ZnCdSe (Zn fraction 0.4375)–Hg0.3125Cd0.6875S0.875Se0.125 heterointerface on InP(001); HSE06 with spin–orbit coupling; conduction band step from Zn0.4375Cd0.5625Se to Hg0.3125Cd0.6875S0.875Se0.125: -0.548 eV; valence band step from Hg0.3125Cd0.6875S0.875Se0.125 to Zn0.4375Cd0.5625Se: 0.231 eV; calculated bandgap of Zn0.4375Cd0.5625Se: 1.68 eV; calculated bandgap of Hg0.3125Cd0.6875S0.875Se0.125: 1.37 eV
GaPSb (Sb fraction 0.6875)–HgCdS (Hg fraction 0.3125) heterointerface on InP(110); HSE06 with spin–orbit coupling (remark: this method failed a lab check: barrier for electrons); conduction band step from GaP0.3125Sb0.6875 to Hg0.3125Cd0.6875S: -0.876 eV
GeSn (Sn fraction 0.125)–SiSn (Sn fraction 0.125) heterointerface on Si0.25Ge0.75(001); HSE06 with spin–orbit coupling; conduction band step from Ge0.875Sn0.125 to Si0.875Sn0.125: -0.336 eV; valence band step from Si0.875Sn0.125 to Ge0.875Sn0.125: 0.764 eV; calculated bandgap of Si0.875Sn0.125: 0.768 eV
β-(Al0.25Ga0.75)2O3–β-Al1.5In0.25Ga0.25O3 heterointerface on β-Al1.5Ga0.5O3(−201); a dielectric-dependent hybrid with spin–orbit coupling; conduction band step from β-(Al0.25Ga0.75)2O3 to β-Al1.5In0.25Ga0.25O3: 0.609 eV; calculated bandgap of β-(Al0.25Ga0.75)2O3: 5.75 eV; calculated bandgap of β-Al1.5In0.25Ga0.25O3: 6.41 eV
InGaAs (In fraction 0.375)–InGaP (In fraction 0.8125) heterointerface on In0.375Ga0.625As(001); HSE06 with spin–orbit coupling; conduction band step from In0.375Ga0.625As to In0.8125Ga0.1875P: 0.321 eV; valence band step from In0.8125Ga0.1875P to In0.375Ga0.625As: 0.441 eV; calculated bandgap of In0.375Ga0.625As: 0.743 eV; calculated bandgap of In0.8125Ga0.1875P: 1.51 eV
InGaAs (In fraction 0.9375)–InAlAs (In fraction 0.75) heterointerface on In0.875Al0.125As(001); HSE06 with spin–orbit coupling; conduction band step from In0.9375Ga0.0625As to In0.75Al0.25As: 0.327 eV; valence band step from In0.75Al0.25As to In0.9375Ga0.0625As: 0.117 eV; calculated bandgap of In0.9375Ga0.0625As: 0.322 eV; calculated bandgap of In0.75Al0.25As: 0.766 eV
GaAsP (P fraction 0.1875)–In0.5Ga0.5As0.1875P0.8125 heterointerface on GaAs(001); HSE06 with spin–orbit coupling; conduction band step from GaAs0.8125P0.1875 to In0.5Ga0.5As0.1875P0.8125: -0.0288 eV; valence band step from In0.5Ga0.5As0.1875P0.8125 to GaAs0.8125P0.1875: 0.264 eV; calculated bandgap of GaAs0.8125P0.1875: 1.46 eV; calculated bandgap of In0.5Ga0.5As0.1875P0.8125: 1.69 eV
GaSb–Al0.75Ga0.25As0.1875Sb0.8125 heterointerface on Al0.75Ga0.25As0.1875Sb0.8125(001); HSE06 with spin–orbit coupling; conduction band step from GaSb to Al0.75Ga0.25As0.1875Sb0.8125: 0.328 eV; valence band step from Al0.75Ga0.25As0.1875Sb0.8125 to GaSb: 0.477 eV; calculated bandgap of GaSb: 0.628 eV; calculated bandgap of Al0.75Ga0.25As0.1875Sb0.8125: 1.43 eV